Computed values

| crystal | case | functional | remark | forward intrinsic coercive field (maximum-slope estimate from the switching path) [MV/cm] | intrinsic coercive field for backward switching, from the steepest slope of the energy path [MV/cm] |
|---|---|---|---|---|---|
| polar Pca21 HfO2 containing 12.5 Al atoms per 100 cation sites and 3.12 compensating vacancies per 100 O sites (dopants successively filling adjacent cation sheets normal to [001]) | zero stress, Hf28Al4O62 supercell, homogeneous switching with the polar and spacer layers exchanging roles | r²SCAN+rVV10 | this method missed its lab check; real films switch at far lower fields | 9.1 | 5.4 |
| Y-substituted polar orthorhombic ZrO2 with Y on 6.25% of cation sites and 1.56% of the O sites vacant to compensate it | biaxially strained (-2%) (111) film, single Zr30Y2O63 SQS, coherent polarization reversal through the tetragonal structure | PBEsol | the same calculation in r2SCAN+rVV10 missed its lab check; real films switch at far lower fields | 7.7 | 5.8 |
| wurtzite GaN with Y on 16.7% of the cation sites | (0001) film at +1% biaxial strain, one quasi-random Ga40Y8N48 cell, uniform polarization reversal through the layered hexagonal structure | PBEsol | the same calculation in r2SCAN+rVV10 missed its lab check; real films switch at far lower fields | 31.7 | 32.0 |
| ZrO2:(Ga,F) in the polar Pca2₁ phase, 6.25% cation-site Ga and 3.12% anion-site F | stress-free, one Zr30Ga2O62F2 SQS, homogeneous ferroelectric reversal along the tetragonal-mediated path | r²SCAN | the same calculation in r2SCAN+rVV10 missed its lab check; real films switch at far lower fields | 7.6 | 4.4 |
| Y-substituted polar orthorhombic ZrO2 with Y on 6.25% of cation sites, having compensating vacancies on 1.56% and uncompensated vacancies on 1.56% of its O sites | zero stress, one Zr30Y2O62 SQS supercell, coherent switching, oxygen moving across the cation planes, Pbcm pathway | r²SCAN | the same calculation in r2SCAN+rVV10 missed its lab check; real films switch at far lower fields | 15.5 | 14.2 |
| Ce-substituted Pca2₁ HfO2, 6.25% of cation sites | (111) film, +3% biaxial strain, Hf30Ce2O64 SQS cell, homogeneous polarization switching via Pbcm with O crossing the cation planes | PBEsol | the same calculation in r2SCAN+rVV10 missed its lab check; real films switch at far lower fields | 18.8 | 18.6 |
| polar orthorhombic (Pca21) Hf0.5Zr0.5O2 with In on 6.25% of the cation sites and Ta on 6.25% of the cation sites | stress-free, one Hf14Zr14In2Ta2O64 SQS, homogeneous ferroelectric reversal along the tetragonal-mediated path | r²SCAN | the same calculation in r2SCAN+rVV10 missed its lab check; real films switch at far lower fields | 12.4 | 13.8 |
| wurtzite AlN with Lu on 8.33% of the cation sites | (0001) film at -1% biaxial strain, one quasi-random Al44Lu4N48 cell, uniform polarization reversal through the layered hexagonal structure | r²SCAN | the same calculation in r2SCAN+rVV10 missed its lab check; real films switch at far lower fields | 39.3 | 39.3 |
| polar orthorhombic HfO2 whose cation sites are 6.25% Al and 6.25% Sc, with 3.12% of the O sites vacant to compensate | mechanically free, single SQS configuration Hf28Al2Sc2O62, uniform polarization flip, spacer layers turn polar and polar layers turn into spacers | LDA | the same calculation in r2SCAN+rVV10 missed its lab check; real films switch at far lower fields | 9.6 | 7.0 |
| polar orthorhombic (Pca21) HfO2 with uncompensated vacancies on 4.69% of the O sites | stress-free, Hf32O61 cell, uniform polarization reversal through the tetragonal structure | r²SCAN | the same calculation in r2SCAN+rVV10 missed its lab check; real films switch at far lower fields | 18.7 | 18.5 |
| Ti-substituted Pca2₁ ZrO2, 6.25% of cation sites | biaxially strained (+3%) (111) film, single Zr30Ti2O64 SQS, coherent polarization reversal through the tetragonal structure | r²SCAN+rVV10 | this method missed its lab check; the polar phase is strongly distorted; real films switch at far lower fields | 6.9 | 3.4 |
| GaN (wurtzite), In content 33.3% of cation sites | (0001) film with εxx = εyy = +3% in the film plane, one Ga32In16N48 SQS supercell, all dipoles reversed together via the layered hexagonal structure | r²SCAN+rVV10 | this method missed its lab check; real films switch at far lower fields | 29.9 | 30.1 |
| Mg-substituted polar orthorhombic ZrO2 with Mg on 3.12% of cation sites and 1.56% of the O sites vacant to compensate it | (001) film, 0% biaxial strain, Zr31MgO63 SQS cell, homogeneous polarization switching via Pbcm with O crossing the cation planes | PBEsol | the same calculation in r2SCAN+rVV10 missed its lab check; real films switch at far lower fields | 14.4 | 14.3 |
| Si-substituted Pca2₁ ZrO2, 6.25% of cation sites | (001)-oriented film at -3% epitaxial strain, biaxial, one Zr30Si2O64 special quasirandom structure, uniform switching in which polar layers become spacers and vice versa | PBEsol | the same calculation in r2SCAN+rVV10 missed its lab check; real films switch at far lower fields | 12.9 | 12.9 |
| Sr-substituted polar orthorhombic ZrO2 with Sr on 3.12% of cation sites and 1.56% of the O sites vacant to compensate it | biaxially strained (+1%) (111) film, single Zr31SrO63 SQS, coherent polarization reversal through the tetragonal structure | LDA | the same calculation in r2SCAN+rVV10 missed its lab check; real films switch at far lower fields | 7.0 | 6.0 |
| polar orthorhombic Hf0.5Zr0.5O2 whose cation sites are 12.5% Y and 6.25% Ti, with 3.12% of the O sites vacant to compensate | zero stress, one Hf13Zr13Y4Ti2O62 SQS supercell, coherent switching, oxygen moving across the cation planes, Pbcm pathway | LDA | the same calculation in r2SCAN+rVV10 missed its lab check; real films switch at far lower fields | 17.3 | 22.8 |
| polar orthorhombic (Pca21) Hf0.5Zr0.5O2 | (001) film at +2% biaxial strain, one quasi-random Hf16Zr16O64 cell, uniform polarization reversal with oxygen crossing the cation planes, through Pbcm | PBEsol | the same calculation in r2SCAN+rVV10 missed its lab check; real films switch at far lower fields | 15.3 | 15.5 |
| polar orthorhombic (Pca21) Hf0.5Zr0.5O2 with Mg on 3.12% of the cation sites and compensating vacancies on 1.56% of the O sites | stress-free, one quasi-random Zr16Hf15MgO63 cell, uniform polarization reversal with oxygen crossing the cation planes, through Pbcm | r²SCAN | the same calculation in r2SCAN+rVV10 missed its lab check; real films switch at far lower fields | 16.3 | 16.3 |
| polar orthorhombic (Pca21) Hf0.5Zr0.5O2 with Al on 6.25% of the cation sites, compensating vacancies on 1.56% of the O sites and uncompensated vacancies on 3.12% of the O sites | stress-free, one quasi-random Hf15Zr15Al2O61 cell, uniform polarization reversal through the tetragonal structure | r²SCAN | the same calculation in r2SCAN+rVV10 missed its lab check; real films switch at far lower fields | 20.1 | 10.4 |
| Mg-substituted polar orthorhombic HfO2 with Mg on 3.12% of cation sites and 1.56% of the O sites vacant to compensate it | (111) film, +1% biaxial strain, Hf31MgO63 SQS cell, homogeneous polarization switching via Pbcm with O crossing the cation planes | PBEsol | the same calculation in r2SCAN+rVV10 missed its lab check; real films switch at far lower fields | 19.3 | 17.9 |
| Hf0.5Zr0.5O2, polar orthorhombic Pca21 structure, O sublattice 3.12% vacant with no charge compensation | stress-free, one Hf16Zr16O62 SQS, homogeneous ferroelectric reversal along the tetragonal-mediated path | r²SCAN+rVV10 | this method missed its lab check; real films switch at far lower fields | 14.8 | 15.0 |
| Ti-substituted Pca2₁ HfO2, 25% of cation sites | mechanically free, single SQS configuration Hf24Ti8O64, uniform polarization flip, spacer layers turn polar and polar layers turn into spacers | r²SCAN+rVV10 | this method missed its lab check; real films switch at far lower fields | 9.2 | 12.4 |
| Ge-substituted Pca2₁ ZrO2, 6.25% of cation sites | stress-free, one Zr30Ge2O64 SQS, homogeneous ferroelectric reversal along the tetragonal-mediated path | r²SCAN+rVV10 | this method missed its lab check; the path passes a structure below both polar states; real films switch at far lower fields | 10.1 | 8.0 |
| layer-ordered wurtzite AlN with Y on 8.33% of cation sites, all in every second (0001) cation layer | zero stress, Al44Y4N48 supercell, homogeneous polarization switching via the layered hexagonal phase | PBEsol | the same calculation in r2SCAN+rVV10 missed its lab check; real films switch at far lower fields | 26.8 | 26.9 |
| polar orthorhombic (Pca21) HfO2 with Sc on 6.25% of the cation sites and F on 3.12% of the anion sites | stress-free, one quasi-random Hf30Sc2O62F2 cell, uniform polarization reversal through the tetragonal structure | r²SCAN+rVV10 | this method missed its lab check; real films switch at far lower fields | 19.7 | 18.0 |
| polar orthorhombic (Pca2_1) ZrO2, Ce on 6.25% of cation sites, dopants filling adjacent cation planes in turn, planes normal to the polar phase's c axis | zero stress, Zr30Ce2O64 supercell, homogeneous switching with the polar and spacer layers exchanging roles | PBEsol | the same calculation in r2SCAN+rVV10 missed its lab check; real films switch at far lower fields | 8.0 | 8.5 |
| AlN (wurtzite), Sc content 8.33% of cation sites | (0001) film with εxx = εyy = -1% in the film plane, one Al44Sc4N48 SQS supercell, all dipoles reversed together via the layered hexagonal structure | r²SCAN+rVV10 | this method missed its lab check; real films switch at far lower fields | 39.5 | 39.6 |
| AlN (wurtzite), In content 50% of cation sites | zero stress, one Al24In24N48 SQS supercell, coherent switching path through the planar layered-hexagonal structure | LDA | the same calculation in r2SCAN+rVV10 missed its lab check; real films switch at far lower fields | 33.1 | 33.2 |
| polar orthorhombic (Pca21) ZrO2 with Ba on 3.12% of the cation sites and compensating vacancies on 1.56% of the O sites | (001) film at 0% biaxial strain, one quasi-random Zr31BaO63 cell, uniform polarization reversal with the polar and spacer layers swapping roles | r²SCAN | the same calculation in r2SCAN+rVV10 missed its lab check; real films switch at far lower fields | 9.3 | 7.0 |
| polar orthorhombic (Pca21) HfO2 with Sc on 6.25% of the cation sites and compensating vacancies on 1.56% of the O sites | (001) film at -3% biaxial strain, one quasi-random Hf30Sc2O63 cell, uniform polarization reversal with the polar and spacer layers swapping roles | r²SCAN | the same calculation in r2SCAN+rVV10 missed its lab check; real films switch at far lower fields | 16.4 | 15.5 |
| Sn-substituted Pca2₁ HfO2, 6.25% of cation sites | mechanically free, single SQS configuration Hf30Sn2O64, uniform polarization flip, spacer layers turn polar and polar layers turn into spacers | r²SCAN | the same calculation in r2SCAN+rVV10 missed its lab check; real films switch at far lower fields | 18.3 | 18.4 |
| polar orthorhombic (Pca21) Hf0.5Zr0.5O2 with Ga on 12.5% of the cation sites and Ta on 12.5% of the cation sites | zero stress, one Hf12Zr12Ga4Ta4O64 SQS supercell, coherent switching, oxygen moving across the cation planes, Pbcm pathway | r²SCAN+rVV10 | this method missed its lab check; real films switch at far lower fields | 13.9 | 14.7 |